Q: What does BEEF-vdW give for SrPtZn2 (space group R-3m) (at the lattice parameters of SrPtAl2)?
A: The DOS within ~0.2 eV of EF is 0.483 states/eV per atom and the ⟨vF⟩ is 5.641 10⁵ m/s.